Calculated properties

binary-encounter-Bethe (BEB) theory on G0W0 levels//ωB97X-D3(BJ) predicts that gaseous C4H2 (name: butadiyne) (remark: not checked against measurements) has a 100 eV total electron ionisation (EI) cross-section of 8.04 Å², a 200 eV total electron ionisation (EI) cross-section of 6.33 Å², a 500 eV total electron ionisation (EI) cross-section of 3.70 Å² and a 1000 eV total electron ionisation (EI) cross-section of 2.24 Å². r²SCAN gives an O atom (bonded to 3 Ga; 3.02 Å from the defect) at an O vacancy holding one H (charge -1; as H on metal; the missing O was bonded to 3 Ga; nearest metals Ga at 1.7 Å, Ga at 1.7 Å, Ga at 1.7 Å, Ga at 3.5 Å and Ga at 3.7 Å) in amorphous phase of In-Ga-Zn-O with 1:4:1 cation stoichiometry (remark: such values missed their lab check; a learned potential made the glass; metals trap two of the electrons, and in HSE06 such forms are almost never as stable as charge +1) a NQCC C_Q for ¹⁷O of 4.33 MHz and a quadrupolar asymmetry of 0.49. HSE06 on r2SCAN geometries predicts that a Zn atom (bonded to 4 O; 3.98 Å from the defect) at an O vacancy (charge +2; the missing O was bonded to 1 In, 1 Ga and 1 Zn; nearest metals Ga at 1.9 Å, Zn at 2.0 Å, In at 2.6 Å, Ga at 3.3 Å and Ga at 3.3 Å) in amorphous phase of In-Ga-Zn-O with 2:1:2 cation stoichiometry (remark: such values missed their lab check; a learned potential made the glass; includes a lasting rearrangement of the glass) has a C_Q(⁶⁷Zn) of 18.2 MHz. GGA-PBEsol gives the band of the bend of OH bonded to Si (the higher in wavenumber of 2 such; one mode per cell) at the reacting site before the step In-O-H* + HfCl4 → In-O-HfCl3* + HCl (earlier: InMe3 binds at O-H and loses Me as CH4, then H2O replaces the grafted group's Me with OH, releasing CH4 (twice)) on (101) surface of α-cristobalite SiO2 with 4.9 Q³ silanols/nm² (1.6 nm² cell) (remark: not checked against measurements) an IR intensity per cell from the dynamic dipole normal to the surface of 28 km/mol. r²SCAN gives Ni on the Al site at the CSL interface between Al-terminated θ-CuAl2(001) and O-terminated α-quartz SiO2(0001) (most stable site, one solute atom per 1.08 nm², matched at 3:5 surface cells, rotated by 15°, SiO2 strained by 3.5% and -0.4%) (remark: an idealized interface, with no sites tried inside the SiO2; the partner has distorted) a solute-to-nearest-Al distance for the Ni solute of 2.30 Å, a solute-to-nearest-Cu distance for the Ni solute of 2.65 Å and a Voronoi polyhedral volume of the Ni solute atom of 13.6 Å³. r2SCAN ΔSCF on r2SCAN+rVV10 geometries gives a Si atom (in Cl4Si2; bonded to 3 Cl and Si) of reacted Si2Cl6 (split into Cl4Si2 (on O) and 2 × Cl (on Hf)) on hydroxylated m-HfO2(-111) with 2.3 terminal OH, 2.3 bridging OH and 2.3 H2O per nm² (coverage 0.76 per nm²) (remark: its lab check passed, but had no case like this; other products may be lower) a Si 2p3/2 BE (vs. E_vac of the adsorbate-free surface, one-point calibration to experiment) of 107.40 eV. HSE06 ΔSCF on r2SCAN geometries gives the amorphous phase of In-Ga-Zn-O with 4:1:1 cation stoichiometry (defect-free) (remark: such values missed their lab check; a learned potential made the glass) a sample-minus-crystalline In2O3 shift in the mean O 1s − In 3d binding-energy difference, max over 7 quenched samples of 0.12 eV, a sample-to-sample variation (1σ) of the shift in the average O 1s minus In 3d binding-energy separation for 7 quenched samples of 0.07 eV, a change in the average core-level binding-energy difference O 1s minus Zn 2p from crystalline ZnO, average of 7 quenched samples of -0.48 eV, a Δ⟨BE(O 1s) − BE(Zn 2p)⟩ vs crystalline ZnO, min over 7 quenched samples of -0.63 eV, a sample-minus-crystalline ZnO shift in the mean O 1s − Zn 2p binding-energy difference, max over 7 quenched samples of -0.42 eV and a sample-to-sample variation (1σ) of the shift in the average O 1s minus Zn 2p binding-energy separation for 7 quenched samples of 0.07 eV. rev-vdW-DF2 gives the reaction Ti(CH3CH(CH3)O)* → Ti(CH3CH(CH2)O)* + H* on Si/Ti-terminated C54-TiSi2(131) (axes a < b < c) (remark: this method missed its lab check; the barrier may be too low, as DFT didn't follow the whole path) an E_a from the adsorbed reactant of 0.60 eV. r2SCAN-D4/SMD//B3LYP-D4 with 12 explicit outer waters predicts that the solution equilibrium [Sc(SO4)(H2O)5]^+ + SO4^2- <=> [Sc(SO4)2(H2O)4]^- + H2O (water as solvent) (ligand, in any protonation state: sulfate) (remark: the same calculation in ωB97M-V/SMD missed its lab check; the method's mean absolute error on like measurements is 2.9 log units) has a log10 of the association constant at 25 °C of 3.8. RPBE predicts that a single Pt adatom at an A step (with a square microfacet) of Co(0001) (remark: the same calculation in r2SCAN+rVV10 missed its lab check on metal adatoms) has an E_ad at the lower side of the step edge (isolated-atom reference, negative = stable) of -5.336 eV. r2SCAN+rVV10 gives vacancy-compensated Nd-doped Pca2₁ ZrO2, Nd on 6.25% of cation sites and vacancies on 1.56% of O sites ((001) film at -2% biaxial strain, one quasi-random Zr30Nd2O63 cell) a Z*(Nd), mean of 4.21 e, a Z*(Zr), mean of 5.35 e and a Z*(O), mean of -2.68 e. binary-encounter-Bethe (BEB) theory on G0W0 levels//ωB97X-D3(BJ) gives gaseous MeSO3H (name: methanesulfonic acid) (remark: not checked against measurements) an electron energy at the peak of the ionisation cross section of 91 eV. DFT-LDA predicts that Al0.67Sc0.33N (wurtzite), Y content 16.7% of cation sites ((0001) film at 0% biaxial strain, one quasi-random Al24Sc16Y8N48 cell, uniform polarization reversal through the layered hexagonal structure) (remark: not checked against measurements) has a switching barrier E_b of 123.7 meV per formula unit and a reaction energy of polarization switching, E_final − E_initial, without dopant rearrangement of 0.2 meV per formula unit. G0W0@ωB97X-D3(BJ)//ωB97X-D3(BJ) gives gaseous B(O)H (name: hydridooxoboron) a negative of the energy of occupied level 1 relative to vacuum, counted from the highest, degenerate levels grouped of 13.6 eV, a negative of the energy of occupied level 2 relative to vacuum, counted from the highest, degenerate levels grouped of 15.2 eV and a negative of the energy of occupied level 3 relative to vacuum, counted from the highest, degenerate levels grouped of 17.5 eV. r²SCAN predicts that an N vacancy near the interface of SiO2 on Si3N4 (0.7 Å into the amorphous Si3N4 from interface 1) (remark: one site in one model; a metastable level in HSE06; the defect moves or rebonds away from this site; the same calculation in HSE06 missed its lab check) has an E_t − E_v (+1/0), a-Si3N4 of 2.65 eV. rev-vdW-DF2 predicts that the reaction Ru(CH2CHCHCH2)(PhEt)* → Ru(CH2CHCHCH2)* + PhEt* on Ru(10-15) precovered with 5.9 CO per nm² (1.69 nm² cell, PhEt: ethylbenzene) (remark: this method missed its lab check on clean surfaces' barriers; an adsorbed state may be short-lived; the saddle is mainly another motion than the bond's breaking) has an E_a from the adsorbed reactant of 0.05 eV.